We ran DFT-PBEsol on Ag2SrBaP2 [P-3m1] (remark: doubtful: the gap is so narrow that the bands may be crossed or inverted) and found that its calculated bandgap is 0.04 eV.

When TiSc2MgO [P4/mmm] is calculated with hybrid DFT (HSE06), the calculated bandgap is 0.00 eV.